Simulation summary

The (100) face of BaCuNiAs₂ (I-4m2, No. 119) (film thickness 4.2 Å) was studied in DFT (LDA) (remark: doubtful: it includes the strain energy of another functional's geometry), where its γ_surf equals 0.8 J/m^2.